Simulation summary

Crystal  Space group  Case  Theory  Result
CuLiO2  No. 2  -  a learned potential, on slabs that it relaxed and DFT didn't  average surface energy of the equilibrium crystal shape from slabs relaxed with a machine-learned potential rather than DFT 0.85 J/m²; Wulff area fraction of the main facet family from slabs relaxed with a machine-learning potential but not with DFT 32 %; equilibrium crystal shape (ECS) flatness (slabs relaxed by ML potential, not DFT) 1.87; elongation of the Wulff construction from slabs optimized with a machine learning interatomic potential but not with DFT 1.66; Wulff shape sphericity (MLIP-relaxed slabs, no DFT relaxation) 0.76
Ba3Hf2O7  No. 139  -  a learned potential, on slabs that it relaxed and DFT didn't  average surface energy of the equilibrium crystal shape from slabs relaxed with a machine-learned potential rather than DFT 1.02 J/m²; Wulff area fraction of the main facet family from slabs relaxed with a machine-learning potential but not with DFT 46 %; equilibrium crystal shape (ECS) flatness (slabs relaxed by ML potential, not DFT) 1.69; elongation of the Wulff construction from slabs optimized with a machine learning interatomic potential but not with DFT 1; Wulff shape sphericity (MLIP-relaxed slabs, no DFT relaxation) 0.84
CsP3Si13  No. 59  -  a learned potential, on slabs that it relaxed and DFT didn't  average surface energy of the equilibrium crystal shape from slabs relaxed with a machine-learned potential rather than DFT 0.68 J/m²; Wulff area fraction of the main facet family from slabs relaxed with a machine-learning potential but not with DFT 65 %; equilibrium crystal shape (ECS) flatness (slabs relaxed by ML potential, not DFT) 3.4; elongation of the Wulff construction from slabs optimized with a machine learning interatomic potential but not with DFT 1.07; Wulff shape sphericity (MLIP-relaxed slabs, no DFT relaxation) 0.70
CsLiNi12O18Sb2  No. 8  -  a learned potential, on slabs that it relaxed and DFT didn't  average surface energy of the equilibrium crystal shape from slabs relaxed with a machine-learned potential rather than DFT 0.77 J/m²; Wulff area fraction of the main facet family from slabs relaxed with a machine-learning potential but not with DFT 53 %; equilibrium crystal shape (ECS) flatness (slabs relaxed by ML potential, not DFT) 2.85; elongation of the Wulff construction from slabs optimized with a machine learning interatomic potential but not with DFT 1.02; Wulff shape sphericity (MLIP-relaxed slabs, no DFT relaxation) 0.74
CFe2LaSi2  No. 139  face: (0 0 1)  a learned potential, on slabs that it relaxed and DFT didn't  average surface energy of the equilibrium crystal shape from slabs relaxed with a machine-learned potential rather than DFT 1.78 J/m²; Wulff area fraction of the main facet family from slabs relaxed with a machine-learning potential but not with DFT 41 %; equilibrium crystal shape (ECS) flatness (slabs relaxed by ML potential, not DFT) 1; elongation of the Wulff construction from slabs optimized with a machine learning interatomic potential but not with DFT 1.06; Wulff shape sphericity (MLIP-relaxed slabs, no DFT relaxation) 0.95; relative area of the {001} form in the equilibrium morphology (slabs optimised with a machine-learning force field, not by DFT) 2 %
As2CaMo2  No. 187  -  a learned potential, on slabs that it relaxed and DFT didn't  average surface energy of the equilibrium crystal shape from slabs relaxed with a machine-learned potential rather than DFT 1.00 J/m²; Wulff area fraction of the main facet family from slabs relaxed with a machine-learning potential but not with DFT 61 %; equilibrium crystal shape (ECS) flatness (slabs relaxed by ML potential, not DFT) 1; elongation of the Wulff construction from slabs optimized with a machine learning interatomic potential but not with DFT 1.47; Wulff shape sphericity (MLIP-relaxed slabs, no DFT relaxation) 0.92
LiO2V  No. 227  face: (3 1 0)  a learned potential, on slabs that it relaxed and DFT didn't  average surface energy of the equilibrium crystal shape from slabs relaxed with a machine-learned potential rather than DFT 1.22 J/m²; Wulff area fraction of the main facet family from slabs relaxed with a machine-learning potential but not with DFT 98 %; equilibrium crystal shape (ECS) flatness (slabs relaxed by ML potential, not DFT) 1; elongation of the Wulff construction from slabs optimized with a machine learning interatomic potential but not with DFT 1; Wulff shape sphericity (MLIP-relaxed slabs, no DFT relaxation) 0.81; relative area of the {310} form in the equilibrium morphology (slabs optimised with a machine-learning force field, not by DFT) 0.00 %
Ti12SiN16  I-43m  face: (1 0 0)  a learned potential, on slabs that it relaxed and DFT didn't  average surface energy of the equilibrium crystal shape from slabs relaxed with a machine-learned potential rather than DFT 1.70 J/m²; Wulff area fraction of the main facet family from slabs relaxed with a machine-learning potential but not with DFT 64 %; equilibrium crystal shape (ECS) flatness (slabs relaxed by ML potential, not DFT) 1; elongation of the Wulff construction from slabs optimized with a machine learning interatomic potential but not with DFT 1; Wulff shape sphericity (MLIP-relaxed slabs, no DFT relaxation) 0.85; relative area of the {100} form in the equilibrium morphology (slabs optimised with a machine-learning force field, not by DFT) 64 %
Ba4CaOSiTe2  No. 140  face: (0 0 1)  a learned potential, on slabs that it relaxed and DFT didn't  average surface energy of the equilibrium crystal shape from slabs relaxed with a machine-learned potential rather than DFT 0.46 J/m²; Wulff area fraction of the main facet family from slabs relaxed with a machine-learning potential but not with DFT 73 %; equilibrium crystal shape (ECS) flatness (slabs relaxed by ML potential, not DFT) 1; elongation of the Wulff construction from slabs optimized with a machine learning interatomic potential but not with DFT 1.05; Wulff shape sphericity (MLIP-relaxed slabs, no DFT relaxation) 0.90; relative area of the {001} form in the equilibrium morphology (slabs optimised with a machine-learning force field, not by DFT) 0.00 %
MgIr2Ge  Fm-3m  -  a learned potential, on slabs that it relaxed and DFT didn't  average surface energy of the equilibrium crystal shape from slabs relaxed with a machine-learned potential rather than DFT 1.53 J/m²; Wulff area fraction of the main facet family from slabs relaxed with a machine-learning potential but not with DFT 99 %; equilibrium crystal shape (ECS) flatness (slabs relaxed by ML potential, not DFT) 1; elongation of the Wulff construction from slabs optimized with a machine learning interatomic potential but not with DFT 1; Wulff shape sphericity (MLIP-relaxed slabs, no DFT relaxation) 0.91
Fe5Si2Te2  No. 84  -  a learned potential, on slabs that it relaxed and DFT didn't  average surface energy of the equilibrium crystal shape from slabs relaxed with a machine-learned potential rather than DFT 0.67 J/m²; Wulff area fraction of the main facet family from slabs relaxed with a machine-learning potential but not with DFT 59 %; equilibrium crystal shape (ECS) flatness (slabs relaxed by ML potential, not DFT) 1; elongation of the Wulff construction from slabs optimized with a machine learning interatomic potential but not with DFT 1.43; Wulff shape sphericity (MLIP-relaxed slabs, no DFT relaxation) 0.88
lanthanum hafnate pyrochlore  -  -  a learned potential, on slabs that it relaxed and DFT didn't  average surface energy of the equilibrium crystal shape from slabs relaxed with a machine-learned potential rather than DFT 1.58 J/m²; Wulff area fraction of the main facet family from slabs relaxed with a machine-learning potential but not with DFT 98 %; equilibrium crystal shape (ECS) flatness (slabs relaxed by ML potential, not DFT) 1; elongation of the Wulff construction from slabs optimized with a machine learning interatomic potential but not with DFT 1; Wulff shape sphericity (MLIP-relaxed slabs, no DFT relaxation) 0.93
KTl3MnV2TeO12  P1  -  a learned potential, on slabs that it relaxed and DFT didn't  average surface energy of the equilibrium crystal shape from slabs relaxed with a machine-learned potential rather than DFT 0.40 J/m²; Wulff area fraction of the main facet family from slabs relaxed with a machine-learning potential but not with DFT 42 %; equilibrium crystal shape (ECS) flatness (slabs relaxed by ML potential, not DFT) 2.03; elongation of the Wulff construction from slabs optimized with a machine learning interatomic potential but not with DFT 1.26; Wulff shape sphericity (MLIP-relaxed slabs, no DFT relaxation) 0.79
FeCoPt2  P4/mmm  -  a learned potential, on slabs that it relaxed and DFT didn't  average surface energy of the equilibrium crystal shape from slabs relaxed with a machine-learned potential rather than DFT 2.47 J/m²; Wulff area fraction of the main facet family from slabs relaxed with a machine-learning potential but not with DFT 55 %; equilibrium crystal shape (ECS) flatness (slabs relaxed by ML potential, not DFT) 1.01; elongation of the Wulff construction from slabs optimized with a machine learning interatomic potential but not with DFT 1; Wulff shape sphericity (MLIP-relaxed slabs, no DFT relaxation) 0.95
Ca3C12BrF  P3m1  -  a learned potential, on slabs that it relaxed and DFT didn't  average surface energy of the equilibrium crystal shape from slabs relaxed with a machine-learned potential rather than DFT 0.53 J/m²; Wulff area fraction of the main facet family from slabs relaxed with a machine-learning potential but not with DFT 77 %; equilibrium crystal shape (ECS) flatness (slabs relaxed by ML potential, not DFT) 6.36; elongation of the Wulff construction from slabs optimized with a machine learning interatomic potential but not with DFT 1; Wulff shape sphericity (MLIP-relaxed slabs, no DFT relaxation) 0.55
Cu2O5Y2  No. 33  -  a learned potential, on slabs that it relaxed and DFT didn't  average surface energy of the equilibrium crystal shape from slabs relaxed with a machine-learned potential rather than DFT 1.20 J/m²; Wulff area fraction of the main facet family from slabs relaxed with a machine-learning potential but not with DFT 47 %; equilibrium crystal shape (ECS) flatness (slabs relaxed by ML potential, not DFT) 1.08; elongation of the Wulff construction from slabs optimized with a machine learning interatomic potential but not with DFT 1.1; Wulff shape sphericity (MLIP-relaxed slabs, no DFT relaxation) 0.90